Compound & Space group & Case & Method & Result \\
\hline
Ti3CN2 & P-3m1 & O substituting for N, 1 in 8 & DFT (PBE) & lattice parameter a 3.031 Å; c 7.410 Å; average distance from the dopant site to its 6 nearest neighbors 2.212 Å; relative change in volume per atom 0.379 % \\
Ga2SbAs & Pmm2 & Bi substituting for As (site 2 of 2), 1 in 6 & DFT (PBE) & lattice parameter a 4.277 Å; lattice constant b 12.83 Å; c 6.026 Å; average distance from the dopant site to its 4 nearest neighbors 2.742 Å; relative change in volume per atom 2.841 % \\
BeOs2Si & Fm-3m & - & DFT (PBEsol) & lattice parameter a 5.728 Å; mass density 14.76 g/cm^3; mean nearest-neighbour (NN) spacing 2.480 Å; shortest nearest-neighbor distance 2.480 Å \\
IrCoGeSi & P21, No. 4 & - & DFT (PBE) & lattice parameter a 4.707 Å; lattice constant b 4.659 Å; c 4.766 Å; mass density 11.18 g/cm^3; mean nearest-neighbour (NN) spacing 2.401 Å; conventional unit cell angle β 90.90 deg \\
ScVC2 & R-3m, No. 166 & Ti_Sc, dopant: Ti, 14.3% & DFT (PBE) & lattice parameter a 3.063 Å; c 15.32 Å; average distance from the dopant site to its 6 nearest neighbors 2.201 Å; relative change in volume per atom -1.391 % \\
IrTe2 & P-3m1 & Sb substituting for Te, 1 in 18 & PBE+D3(BJ) & lattice parameter a 3.932 Å; c 5.308 Å; average distance from the dopant site to its 3 nearest neighbors 2.667 Å; relative change in volume per atom -0.204 % \\
TiWCu4 & F-43m, No. 216 & - & DFT (PBE) & lattice parameter a 6.842 Å \\
GaAlP2 & R3m, No. 160 & - & DFT (PBEsol) & lattice parameter a 3.839 Å; c 19.32 Å \\